We ran r2SCAN on tetragonal ScOs$_2$O$_6$ in P4$_2$/mnm, #136 and found that its density is 8.61 g/cm³, its E$_{compound}$ − E$_{competing}$ phases is -15 meV/atom, its energy of cohesion is 6.00 eV/atom and its DOS at the Fermi level is 0.23 per eV per atom.

We ran r²SCAN+U on tetragonal Sr$_5$Fe$_4$O$_{10}$ in I4/mmm, #139 and found that its magnetic moment per atom is 0.00 μ_B/atom.